HfGeAs2Te6 [Cm]; r²SCAN+rVV10; total magnetic moment per atom: 0.0 μ_B/atom
LiBaBi [Pnma, orthorhombic]; r²SCAN+rVV10; total magnetic moment per atom: 0.0 μ_B/atom
YNbCo4B4 [P4/mmm, tetragonal]; DFT (r2SCAN); total magnetic moment per atom: 0.0 μ_B/atom
CuSb2 [Pa-3, cubic]; DFT-PBEsol; total magnetic moment per atom: 0.0 μ_B/atom